When Pt3Au7 (Amm2) is calculated with r²SCAN, the electronic density of states near the Fermi level (within about 0.2 eV) is 0.436 states/eV per atom.
When V₅Hf (Cmmm, no. 65) is calculated with GGA-PBEsol, the electronic density of states near the Fermi level (within about 0.2 eV) is 1.692 states/eV per atom.
When MoSi2-type Ti2Pd (I4/mmm) (+1.5% uniaxial strain along [001]) is calculated with v2-sregTM, the electronic density of states near the Fermi level (within about 0.2 eV) is 0.662 states/eV per atom and the average Fermi velocity is 4.039 10⁵ m/s.
When LaNi4Si (Cmmm) is calculated with BLYP, the electronic density of states near the Fermi level (within about 0.2 eV) is 0.605 states/eV per atom.